First-principles data

Crystal; Space group; Theory; Result
ZnMgNI; R3m, no. 160; PET-OMat-S (machine-learned potential); minimum optical phonon frequency ω_min at the Γ point (imaginary modes negative) 39.16 cm-1
GaGe2SbTe5; P3m1; rev-vdW-DF2; E_form -0.1 eV per atom